tetragonal vanadium pentoxide (V₂O₅) in I4/mmm, at the lattice parameters of Ta₂O₅ / PBE / average DOS within approximately ±0.2 eV of the Fermi level: 0.405 states/eV per atom
CuSnO2, sheet, +2.25% biaxial strain in its plane / LDA (remark: doubtful: the average over energy may be far from the value at the Fermi level itself, and can even change the other way) / average DOS within approximately ±0.2 eV of the Fermi level: 0.328 states/eV per atom
tetragonal AgPO₂ in P4mm, under 1.5 GPa pressure / PBEsol / average DOS within approximately ±0.2 eV of the Fermi level: 0.107 states/eV per atom
hexagonal TiNbAlC in P6̄m2, (0001) biaxial strain, ε∥ = +1.6%, ε⊥ = 0 / LDA / average DOS within approximately ±0.2 eV of the Fermi level: 0.362 states/eV per atom / strain energy: 9.183 meV/atom / average in-plane stress (tensile positive): 6.514 GPa